{"formula": "MgPt2In intermetallic", "sg": "Fm-3m, no. 225", "xc": "DFT (PBEsol)", "formation energy from the elements [eV/atom]": -0.63}
{"formula": "Sc2Zr3S7", "sg": "C2/m", "case": "wavelength: 633, thickness: 200", "xc": "PBEsol, from the optical spectrum", "plasma frequency ωp of the free electrons [eV]": 2.49}
{"formula": "La2BaGeF4", "sg": "R-3m, no. 166", "xc": "r²SCAN+rVV10", "computed E_gap [eV]": 0.60}
{"formula": "Pb2CdAuO6 (lead cadmium gold oxide)", "sg": "Cmmm, no. 65", "xc": "DFT (PBEsol)", "formation energy from the elements [eV/atom]": -0.81}